Calculations on a surface As atom (bonded to 2 Ga and In, and to Si of the adsorbate; 0.5 Å below the adsorbate-free surface's top heavy atom) beside reacted SiCl4 (split into Cl3Si (on As) and Cl (on Ga)) on bare (110) face of In₀.₅Ga₀.₅As (at a coverage of 0.69/nm²) with r²SCAN ΔSCF on r²SCAN+rVV10 geometries (remark: its lab check passed, but had no case like this; the alloy is an ordered stand-in; its calibration, in a metal, may not carry over; other products may be lower) yield a core-level As 3d5/2 binding energy (from the vacuum level of the adsorbate-free surface, calibrated to one measured line) of 46.12 eV. With HSE06 ΔSCF on r²SCAN+rVV10 geometries, we obtain for a surface As atom (bonded to H and 3 In; 0.4 Å below the adsorbate-free surface's top heavy atom) beside the adsorbed product of the step H2O → OH* + H* (H2O dissociates at a bond to H) on bare (110) face of InAs (at a coverage of 0.64/nm²) (remark: its lab check passed, but had no case like this; its calibration, in a metal, may not carry over; the product may have lower forms) a core-level As 3d5/2 binding energy (from the vacuum level of the adsorbate-free surface, calibrated to one measured line) of 45.98 eV.